Calculated properties

formula & space group & case & functional & remark & result \\
\hline
ScSbS$_3$ & R3m, rhombohedral & (0001)-oriented surface & r2SCAN+rVV10 & may be polar & surface energy γ 0.21 J m-2 \\
LiYGa$_4$ & P$\bar{6}$m2, hexagonal & - & r2SCAN & - & surface energy of the most stable facet and termination 0.69 J m-2; Φ (lowest-energy face, lowest-energy termination) 2.92 eV \\